The (110) surface of Ir5CoAl4 in P4/mmm (4.2 Å film) was studied in GGA-PBEsol, where its work function equals 5.05 eV.
A sheet of ZnMoF6 in C2/m (1 layer) was studied in HLE17, where its E_vac − E_CBM equals 8.52 eV.
Selenium replacing tellurium in Cu2 Hf1 Rb2 Te4 in C222 (1/16 substitution) was studied in PET-OMat-S (machine-learned potential), where its substitution energy E_sub equals -0.53 eV.
Within r²SCAN, WNi3Pt3Cu5 in Cm is found to have an avg. distance from Pt to its 12 NNs of 2.636 angstrom and an avg. distance from Ni to its 12 NNs of 2.599 angstrom.
Within HSE12s, Pt2 Si1 Sr1(112̄0) surface in P6₂22 (4.1 Å thick film) (remark: doubtful: it includes the strain energy of another functional's geometry) is found to have a surface formation energy of 1.22 J m-2.
Ba1 Ca1 Co1 N1 Na1 in Imma was studied in GGA-PBEsol, where its bulk modulus equals 50 GPa.
Within r²SCAN, Ir1 Ta1 Zn2 in I4̄m2 is found to have a calculated VBM–CBM gap of 0.21 eV.
C2 P1 S1 V4(112̄0) surface in P6̄m2 (6.1 Å thick film) was studied in r²SCAN, where its density of states within about 0.2 eV of the Fermi energy equals 0.833 states/eV per atom.
Within GGA-PBEsol, Ta substituting for Sn in rutile SnO2 in P42/mnm (1 in 8) is found to have a substitution energy E_sub of -2.99 eV.
Within GGA-PBEsol, Ga3 N1 P2(100) surface in I4̄m2 (3.6 Å thick film) is found to have an ionization energy of 5.06 eV.
Within MS-PBEl, ZnCdW2Se8 in P2 is found to have a density of states within about 0.4 eV of the Fermi energy of 0.388 states/eV per atom.
Within HSE, antimony replacing sulfur (next to 2 Cd and 2 Mg) in ordered Mg₀.₄Cd₀.₂Zn₀.₄S in I4̄m2 (1/25 substitution) is found to have a cell length a of 3.964 angstrom, a lattice parameter c of 28.52 angstrom, an avg. dopant–NN distance (4 neighbors) of 2.747 angstrom and a ΔV_atom/V_atom of 1.464 %.
Within HISS, MnBiS2Br in C2/m (remark: not the ground state) is found to have a calculated VBM–CBM gap of 2.66 eV.
A (110)-oriented film of Al1 Cu1 Pd1 Zn1 (thickness ~11 Å, Sn replacing the outermost Al atoms) was studied in HSE, where its calculated VBM–CBM gap equals 0.00 eV.
Ag3 La5(110) surface in P4/mmm (5.3 Å thick film) was studied in HSEsol, where its work function equals 2.78 eV.
Within r²SCAN, Ce4 O3 S5 in P4̄3m (remark: doubtful) is found to have an electron effective mass of 3.54 m_0.